Compound & Symmetry & Functional & Cell volume per atom [A^3/atom] \\
\hline
tetragonal lithium indium oxide & - & DFT-PBEsol & 11 \\
hexagonal ZrTa2N3 & #189 & DFT-PBE & 12 \\